compound & symmetry & system & method & result \\
\hline
ordered Ta$_{0.5}$Nb$_{0.5}$N & Pmm2 & substitutional oxygen impurity at the nitrogen site (next to 4 Nb and 2 Ta), sublattice concentration 1/16 & DFT-PBEsol & lattice constant a 2.869 Å; lattice constant b 2.928 Å; lattice constant c 5.076 Å; mean distance from the doped site to its 6 nearest neighbours 2.236 Å; change in volume per atom 0.082 % \\
AlBN$_2$ & Cm & substitutional zinc impurity at the boron site (site 3 of 3), 11.1% Zn substitution & PBE+D3(BJ) & lattice constant a 9.418 Å; lattice constant b 2.858 Å; lattice constant c 8.210 Å; mean distance from the doped site to its 4 nearest neighbours 1.956 Å; change in volume per atom 3.632 % \\
GeIn$_2$Te$_4$ & - & two-dimensional crystal & DFT-r2SCAN & lattice constant a 4.255 Å; height between the outermost atoms 10.36 Å \\
n = 2 Ruddlesden–Popper Sr$_3$Ti$_2$O$_7$ & - & substitutional nitrogen impurity at the oxygen site (site 3 of 3), 7.14% N substitution & DFT-PBE & lattice constant a 3.939 Å; lattice constant c 20.58 Å; mean distance from the doped site to its 2 nearest neighbours 2.030 Å; change in volume per atom 0.734 % \\
Ga4Se3S & Imm2 & - & PBE+D3(BJ) & lattice constant a 3.736 Å; lattice constant b 31.71 Å; lattice constant c 6.465 Å \\
ordered MoS$_{0.5}$Se$_{1.5}$ & P3m1 & substitutional iodine impurity at the selenium site (site 1 of 3), sublattice concentration 1/12 & r2SCAN+D3(BJ) & lattice constant a 3.277 Å; lattice constant c 12.96 Å; mean distance from the doped site to its 3 nearest neighbours 2.771 Å; change in volume per atom 1.652 % \\
ordered Ta$_{0.5}$Nb$_{0.5}$Ru & P4/mmm & substitutional tungsten impurity at the tantalum site, doped with 12.5% tungsten and biaxially strained by -0.8% in the (001) plane & DFT-PBEsol & lattice constant a 3.007 Å; lattice constant c 6.844 Å; mean distance from the doped site to its 8 nearest neighbours 2.643 Å; change in volume per atom 0.090 % \\
ordered Ga$_{0.5}$Al$_{0.5}$N & Pmn2$_1$ & substitutional carbon impurity at the nitrogen site (next to 1 Al and 3 Ga), sublattice concentration 1/16 & DFT-PBEsol & lattice constant a 3.146 Å; lattice constant b 5.465 Å; lattice constant c 5.121 Å; mean distance from the doped site to its 4 nearest neighbours 1.954 Å; change in volume per atom 0.884 % \\